Calculated properties

Crystal, System, Functional, Remark, Binding energy Eb of the hafnium 4f7/2 level with respect to the vacuum level of the surface without adsorbates (calibrated to one measured line) [eV]
a-HfO2 with OH coverage of 6.7 nm⁻², "surface Hf atom (bonded to 6 O, and to O of the adsorbate; 3.1 Å below the adsorbate-free surface's top heavy atom) beside intact adsorbed SOCl2, coverage 0.84 per nm²", PBEsol ΔSCF on r²SCAN+rVV10 geometries, "its lab check passed, but had no case like this; one small patch, and a learned potential made the glass; its calibration, in a metal, may not carry over; at best metastable, as a reacted form is lower; less sure for a transition metal in a compound", 20.57